First-principles data

With rev-vdW-DF2, we obtain for the band of the symmetric Si-O stretch of O bonded to two Si (mixed with the rock of CH3 bonded to Si; motion of the slab's own bonds; 2 modes per cell) at the reacting site after the step O-H* + O-SiMe2(NMe2)* → (O)2SiMe2* + HNMe2 (earlier: SiMe2(NMe2)2 binds at O-H and loses NMe2 as HNMe2) on amorphous SiO₂ with 4.1 OH/nm² (in-plane cell area of 1.5 nm²) (remark: one small patch, and a learned potential made the glass; the product may have lower forms) a mean bond length ⟨r⟩ of the stretching bonds of 1.669 Å. With r2SCAN+rVV10, we obtain for the band of the Si-N stretch of NH bonded to Hf and Si (mixed with the twist of NH2 bonded to Hf and Si; one mode per cell) at the reacting site after the step N-H* + N-Hf(NH2)3* → (N)2Hf(NH2)2* + NH3 (earlier: HfCl4 binds at N-H and loses Cl as HCl, then NH3 replaces the grafted group's Cl with NH2, releasing HCl (three times)) on β-Si₃N₄(0001) covered with NH₂ (6.0 nm⁻²) and NH (6.0 nm⁻²) (in-plane cell area of 1.5 nm²) (remark: the product may have lower forms) a mean bond length ⟨r⟩ of the stretching bonds of 1.727 Å, a longitudinal interatomic force constant (Cartesian IFC) of the bond of 17.5 eV/Å² and an assigned motion's contribution to the vibrational band of 22 %. Calculations on the band of the O-H stretch of hydrogen-bonded OH bonded to Hf (one mode per cell) at the reacting site before the step O-H* + HfCl4 → O-HfCl3* + HCl on amorphous HfO2 with 6.7 OH per nm² (1.2 nm² cell) with rev-vdW-DF2 (remark: one small patch, and a learned potential made the glass) yield a mean bond length ⟨r⟩ of the stretching bonds of 0.981 Å. With r2SCAN+rVV10, we obtain for the band of the As-Si stretch of Si bonded to As and three C (one mode per cell) at the reacting site after the step SiMe3(NMe2) → SiMe3* + NMe2* on bare InAs(110) surface (in-plane cell area of 1.6 nm²) (remark: the product may have lower forms) a mean bond length ⟨r⟩ of the stretching bonds of 2.368 Å, a longitudinal interatomic force constant (Cartesian IFC) of the bond of 7.3 eV/Å² and an assigned motion's contribution to the vibrational band of 74 %.